Calculations on C7H5F2NO (P21) (under 2 GPa pressure) with HSE06+D3(BJ) yield a theoretical min. direct gap of 4.839 eV.

Calculations on CdAg7 (Fmmm) (at the lattice parameters of Ag7In) with r2SCAN yield a Debye characteristic temperature from elastic data of 211.7 K.

With PBEsol, we obtain for Cu3RuNb2 (P63/mmc) (at the lattice parameters of Nb2RuAl3) a theoretical energy band gap of 0.00 eV.

Calculations on PbSrTi2O6 (P4/mmm) with PET-OMat-S (machine-learned potential) yield an average volume per atom of 12.4 Å³/atom.